Simulation summary

vacant triply coordinated oxygen site next to a single La atom in HfO2 with Δμ(O) set to −2 eV
functional: VASP (PBEsol, Makov-Payne)
depth of the first electron: 1.32 eV
relaxation energy of the first electron: 0.913 eV
binding energy: 1.05 eV